r²SCAN run on Mg12In3Bi in P4/mmm, zinc at the magnesium position (site 1 of 5), 1 out of 24 (remark: doubtful) finished: DOS within ~0.4 eV of E_F = 0.349 states/eV per atom
r²SCAN run on NbFeIrAl (110) surface in F-43m, 8.6 Å thick finished: DOS within ~0.2 eV of E_F = 0.648 states/eV per atom, spin polarization around the Fermi energy = -19.14 %, largest on-site spin moment = 2.638 Bohr magnetons
GGA-PBEsol run on CaRhN in P4/mmm, (110) surface, 12.6 Å film finished: work function Φ = 3.49 eV
r²SCAN run on MnFe3PdNi in Pm, cobalt at the palladium position, 1 out of 6 finished: ΔE_sub = 0.27 eV
r²SCAN run on Sr2AgAuO4 in C2/m finished: lattice parameter a = 7.262 Å, length of lattice vector b = 9.528 Å, lattice constant c = 3.612 Å
HSE06 run on Ta3Ni in Pm-3n finished: DOS within ~0.4 eV of E_F = 0.775 states/eV per atom
r2SCAN+rVV10 run on NiAu5Cu6 (010) surface in Cmmm, 11.7 Å thick (remark: doubtful) finished: DOS within ~0.2 eV of E_F = 0.272 states/eV per atom
r²SCAN run on Mn2Au3Al in P4mm finished: lattice parameter a = 3.429 Å, lattice constant c = 8.431 Å
r²SCAN run on Fe2GaAl in Pm-3m, neutral iron on the gallium site (site 2 of 2), 32-atom supercell finished: DOS within ~0.4 eV of E_F = 0.762 states/eV per atom, spin polarization around the Fermi energy = -58.99 %, net μ_spin per cell = 37.36 Bohr magnetons, largest on-site spin moment = 2.911 Bohr magnetons
r²SCAN run on Zr4CoNi3 in Pmm2, Y substituting for Zr (next to 4 Co and 3 Ni), 1 in 16 finished: ΔE_sub = 0.70 eV
r²SCAN run on Nb2CN in P-6m2, neutral carbon on the nitrogen site, 32-atom supercell, referenced to the pure elements finished: formation enthalpy = 1.52 eV
LDA run on MgScCu2 (10-10) surface in P63/mmc, 11.4 Å thick finished: work function Φ = 3.90 eV